Computed values

GeC (Pm) (+1% uniaxial strain along [100]) was studied in r²SCAN, where its unit-cell edge length a equals 5.144 Å, its b equals 2.796 Å, its lattice parameter c equals 10.54 Å, its ρ_calc equals 5.567 g/cc, its mean nearest-neighbor separation equals 1.800 Å and its shortest C nearest-neighbour distance equals 1.497 Å.